[rVV10] calcium mercury bromide (Ca2HgBr6) in No. 12, neutral Ca vacancy, calculated in a cell of 27 atoms: net spin moment of the cell = 2 μB, largest spin moment on one atom = 0.362 μB
[TASK] zinc-blende InP in F-43m, Ni substituting for In, 1 in 16: net spin moment of the cell = 3 μB, largest spin moment on one atom = 1.372 μB
[DFT (r2SCAN)] stannite Cu2CoGeS4, Cd substitutional on Cu, sublattice concentration 1/8 (remark: not the ground state): net spin moment of the cell = 11 μB, largest spin moment on one atom = 2.218 μB
[DFT (PBEsol)] hexagonal Cs2NaGaF6, Sr substitutional on Cs (19-fold site), sublattice concentration 1/8: net spin moment of the cell = 1 μB